DFT results

tetragonal Ir3 Pt1 Si4 (No. 99), in the unit cell of PtNi$_3$Si$_4$; GGA-PBE; mean density of states in a window of roughly ±0.2 eV centred on E$_F$ 0.545 states/eV per atom